{"compound": "intermetallic Co2AlPb2", "space_group": "No. 164", "system": "(0001) biaxial strain, ε = -1%", "method": "EAM (force field)", "energy relative to the unstrained cell [meV/atom]": 0.990, "mean in-plane stress, positive in tension [GPa]": -0.740}
{"compound": "intermetallic MgLiSn", "space_group": "No. 216", "method": "GGA-PBE", "elastic constant C44 [GPa]": 14.80, "Drude plasma energy (mean over directions) [eV]": 6.191, "resistivity times mean free path, ρλ (mean over directions) [10⁻¹⁶ Ω m²]": 11.15, "Poisson's ratio (Hill average)": 0.326, "longitudinal speed of sound in a polycrystal [km/s]": 3.693, "transverse speed of sound in a polycrystal [km/s]": 1.875}
{"compound": "intermetallic MoCo2", "space_group": "No. 227", "system": "constrained to the TiCo2 lattice", "method": "GGA-PBE", "mean distance to the nearest neighbour [Å]": 2.491, "mean distance from the Mo site to its 16 nearest neighbours [Å]": 2.793}
{"compound": "barium hafnium zirconium oxide Ba2HfZrO6", "space_group": "No. 123", "method": "AM05", "bulk modulus [GPa]": 159}